Computed values

The reaction Se-Se + H2O → Se-OH + H-Se of one molecule with one Se-Se bond in As$_{2}$Se$_{3}$ (amorphous) (at one 2.37 Å bond picked as typical, with the attacked Se bonded to 1 Se and 1 As, and the leaving Se to 1 Se and 1 As at an angle of 101° to the bond, with the molecule beside it, before it reacts) was studied in r²SCAN+rVV10 (remark: a learned potential made the glass), where its Bader charge of the attacked Se equals -0.16 e, its Bader charge of the leaving Se equals -0.19 e, its Bader charge of the molecule's O equals -1.24 e and its Bader charge of the transferred H equals 0.60 e.